Calculated properties

hexagonal lanthanum sesquioxide, Si interstitial (Si_i), with the pure elements as reservoirs by rev-vdW-DF2 with HSE06 band edges (remark: a lower state may be missing; an unsure finite-size correction; not checked against measurements) => defect formation enthalpy with the Fermi energy at midgap 1.03 eV, most stable charge state with the Fermi level at midgap 4 e
wurtzite beryllium monoxide (P63mc), Si interstitial (Si_i), with the pure elements as reservoirs by rev-vdW-DF2 with HSE06 band edges (remark: a lower state may be missing; an unsure finite-size correction; not checked against measurements) => defect formation enthalpy with the Fermi energy at midgap 10.28 eV, most stable charge state with the Fermi level at midgap 2 e